Simulation summary

Sc-doped SrTiO3 perovskite with 1 Sc on Ti sites and 1 interstitial hydrogen per 8 f.u., zero-stress geometry in P1, lowest-energy atomic arrangement found, axes chosen so that apc ≤ bpc ≤ cpc / DFT-PBEsol (remark: not checked against measurements; its symmetry isn't settled; omits the quantum motion that keeps real SrTiO3 non-polar; includes local shifts around the defects) / mean polar displacement of Ti along a 0.023 Å / mean polar displacement of Ti along b 0.008 Å / mean polar displacement of Ti along c 0.089 Å